tetragonal Cu2KSbSe4 (I-42m, tetragonal)
functional: PET-OMat-S (machine-learned potential)
C11: 55.71 GPa
C12: 45.72 GPa
C13: 32.83 GPa
C33: 30.89 GPa
C44: -0.45 GPa

rhombohedral SnTlBr3 (R-3, rhombohedral)
functional: DFT (LDA)
remark: doubtful: it relaxed to a cell whose proportions differ from the given one's by over 8%
C11: 16.87 GPa
C12: 14.02 GPa
C13: 10.85 GPa
C33: 6.92 GPa
C44: 4.56 GPa

cubic Zn3SnTe4 (P-43m, cubic)
functional: DFT-HSE06
C11: 49.42 GPa
C12: 33.73 GPa
C44: -7.19 GPa

tetragonal GaAgO2 (I-42d, tetragonal)
functional: DFT-PBEsol
remark: doubtful: the cell is unstable against strain in DFT
C11: 125.3 GPa
C12: 145.2 GPa
C13: 104.6 GPa
C33: 113.8 GPa
C44: -26.31 GPa

Au2InPd2Sb (P-4m2)
functional: PET-OMAD-S (machine-learned potential)
C11: 109.3 GPa
C12: 129.9 GPa
C13: 95.88 GPa
C33: 152.3 GPa
C44: 32.26 GPa

Ag2SnF6 (P-31m)
functional: DFT-PBEsol
remark: doubtful: the cell is unstable against strain in DFT
C11: 59.69 GPa
C12: 50.57 GPa
C13: 61.83 GPa
C33: 85.60 GPa
C44: 1.41 GPa

tetragonal CuTaGe2 (P4/nmm, tetragonal)
functional: PET-OMat-S (machine-learned potential)
C11: 169.4 GPa
C12: 171.2 GPa
C13: 98.87 GPa
C33: 201.8 GPa
C44: 72.01 GPa

rhombohedral Au3BaSi (R3m, rhombohedral)
functional: DFT-PBEsol
remark: doubtful: the cell is unstable against strain in DFT
C11: 117.8 GPa
C12: 109.4 GPa
C13: 58.70 GPa
C33: 97.05 GPa
C44: -2.87 GPa

Ag2CdPbO4 (I-42m)
functional: DFT-PBEsol
remark: doubtful: the cell is unstable against strain in DFT
C11: 86.17 GPa
C12: 86.79 GPa
C13: 86.59 GPa
C33: 113.8 GPa
C44: -37.84 GPa

tetragonal In3KAs2Te2 (P-4m2, tetragonal)
functional: DFT-PBEsol
remark: doubtful: the cell is unstable against strain in DFT
C11: 59.87 GPa
C12: 11.03 GPa
C13: 24.85 GPa
C33: 55.61 GPa
C44: -42.64 GPa

tetragonal Sc2CaSe4 (I422, tetragonal)
functional: PET-OMAD-S (machine-learned potential)
remark: doubtful: the cell is unstable against strain in DFT
C11: 12.67 GPa
C12: 54.88 GPa
C13: 13.23 GPa
C33: 117.6 GPa
C44: -17.39 GPa

Au5SiP (P4/mmm)
functional: MACE-MPA-0 (machine-learned potential)
C11: 109.1 GPa
C12: 90.44 GPa
C13: 95.66 GPa
C33: 116.0 GPa
C44: 1.41 GPa

Sn2PAs (R3m)
functional: PET-MAD-S 1.6+D3(BJ) (machine-learned potential)
C11: 74.72 GPa
C12: 23.93 GPa
C13: 3.11 GPa
C33: 29.61 GPa
C44: -1.90 GPa

rhombohedral FeRbF6 (R-3m, rhombohedral)
functional: MACE-MPA-0 (machine-learned potential)
remark: doubtful: it relaxed to a cell whose proportions differ from the given one's by over 8%
C11: 32.90 GPa
C12: 37.15 GPa
C13: 12.28 GPa
C33: 16.04 GPa
C44: 14.00 GPa

TiOsAl2 (F-43m)
functional: SevenNet-l3i5 (machine-learned potential)
C11: 147.3 GPa
C12: 212.6 GPa
C44: 81.68 GPa

HfTi2Ga3 (P-3m1)
functional: PET-OMat-S (machine-learned potential)
C11: 126.1 GPa
C12: 112.4 GPa
C13: 57.25 GPa
C33: 207.6 GPa
C44: 12.99 GPa

Sc4In2C (I4/mmm)
functional: MACE-MPA-0 (machine-learned potential)
remark: doubtful: the cell is unstable against strain in DFT
C11: 112.3 GPa
C12: 31.60 GPa
C13: 34.82 GPa
C33: 108.5 GPa
C44: -17.06 GPa

tetragonal HgAg2SiO4 (I-42m, tetragonal)
functional: SevenNet-0 (machine-learned potential)
C11: 105.6 GPa
C12: 86.05 GPa
C13: 78.07 GPa
C33: 120.8 GPa
C44: -29.02 GPa

tetragonal ordered PbSn0.5Ge0.5As2 (I-4, tetragonal)
functional: DFT (LDA)
remark: doubtful: the cell is unstable against strain in DFT
C11: 103.9 GPa
C12: 58.11 GPa
C13: 36.59 GPa
C33: 28.04 GPa
C44: 12.71 GPa

tetragonal VLuSe4 (I41/a, tetragonal)
functional: DFT-PBEsol
remark: doubtful: the cell is unstable against strain in DFT
C11: 100.4 GPa
C12: 59.67 GPa
C13: 50.78 GPa
C33: 85.51 GPa
C44: 10.25 GPa

rhombohedral ordered Cs0.5K0.5NbO3 (R3m, rhombohedral)
functional: DFT-PBEsol
remark: doubtful: the cell is unstable against strain in DFT
C11: 187.7 GPa
C12: 64.83 GPa
C13: 33.41 GPa
C33: 192.2 GPa
C44: 19.42 GPa

Rb3RhF6 (R-3)
functional: DFT-r2SCAN
C11: 54.98 GPa
C12: 35.24 GPa
C13: 25.70 GPa
C33: 44.98 GPa
C44: 8.09 GPa
maximum zone-centre vibrational frequency of the computational cell: 533.0 1/cm

TaAg2Al3 (P4mm)
functional: EAM (force field)
remark: doubtful: it relaxed to a cell whose proportions differ from the given one's by over 8%
C11: 194.4 GPa
C12: 49.11 GPa
C13: 70.46 GPa
C33: 82.30 GPa
C44: 29.37 GPa

tetragonal InNaBr4 (I-4, tetragonal)
functional: DFT-PBEsol
C11: 3.78 GPa
C12: 5.01 GPa
C13: 3.20 GPa
C33: 3.52 GPa
C44: 2.23 GPa

MgPbZnSe3 (P3m1)
functional: MACE-MPA-0 (machine-learned potential)
remark: doubtful: the cell is unstable against strain in DFT
C11: 54.19 GPa
C12: 33.44 GPa
C13: 22.96 GPa
C33: 72.77 GPa
C44: -10.88 GPa

rhombohedral Zr3N2 (R3m, rhombohedral)
functional: DFT-PBEsol
remark: doubtful: the cell is unstable against strain in DFT
C11: 332.3 GPa
C12: 93.24 GPa
C13: 122.5 GPa
C33: 340.4 GPa
C44: -14.21 GPa

trigonal Ti2CN4 (P-3m1, trigonal)
functional: MACE-MPA-0 (machine-learned potential)
C11: 115.3 GPa
C12: 216.7 GPa
C13: 136.4 GPa
C33: 284.2 GPa
C44: 4.98 GPa

hexagonal InPt3Sb (P-6m2, hexagonal)
functional: MACE-MPA-0 (machine-learned potential)
remark: doubtful: the cell is unstable against strain in DFT
C11: 147.5 GPa
C12: 181.5 GPa
C13: 98.46 GPa
C33: 234.7 GPa
C44: 25.43 GPa

AuInSe2 (R-3m)
functional: PET-OMAD-S (machine-learned potential)
C11: 54.31 GPa
C12: 29.63 GPa
C13: 43.25 GPa
C33: 200.3 GPa
C44: 2.73 GPa

Ag2NiAl3 (P4/mmm)
functional: SevenNet-0 (machine-learned potential)
remark: doubtful: it relaxed to a cell whose proportions differ from the given one's by over 8%
C11: 140.7 GPa
C12: 105.2 GPa
C13: 89.01 GPa
C33: 124.9 GPa
C44: -6.07 GPa

tetragonal NbBiO4 (I41/a, tetragonal)
functional: SevenNet-0 (machine-learned potential)
remark: doubtful: the cell is unstable against strain in DFT
C11: 172.0 GPa
C12: 105.8 GPa
C13: 68.48 GPa
C33: 148.8 GPa
C44: 26.08 GPa

MoNiAl2 (Fm-3m)
functional: EAM (force field)
C11: 62.73 GPa
C12: 93.29 GPa
C44: 35.75 GPa